Simulation summary

Calculations on a 5-layer stack of WSe2 in AbA CaC AbA CaC AcA stacking (sites lettered from the bottom, anions in capitals) with r2SCAN+rVV10 (remark: not checked against measurements) yield a ⟨φ⟩_5 − ⟨φ⟩_4 (layer averages of the electrostatic potential at the atoms, numbered from the lowest layer) of -6.8 mV and an interlayer electron transfer from layer 4 up to layer 5 of 0.11 ×10¹² cm⁻².